DFT results

Pd diffusion along the Cu(111)/Ru(0001) coincidence interface (13:12 surface cells in registry, relative rotation 16.1°, ruthenium strained by -2.7% and -2.7%) was studied in DFT-PBEsol (remark: the same calculation in r2SCAN missed its lab check; an idealized interface), where its energy of the substitutional Pd above the most stable state of Pd there equals 0.00 eV and its energy of the pair of substitutional Pd and a vacancy on Cu sites above the most stable state of Pd there equals 0.92 eV. Pd migration along the Σ5 (310)[001] symmetric tilt grain boundary in fcc Rh was studied in DFT (r2SCAN) (remark: this method missed its lab check), where its energy of the substitutional Pd above the most stable state of Pd there equals 0.00 eV, its energy of the pair of substitutional Pd and a vacancy on Rh sites above the most stable state of Pd there equals 1.29 eV and its energy of the Pd interstitial or interstitialcy above the most stable state of Pd there equals 1.09 eV.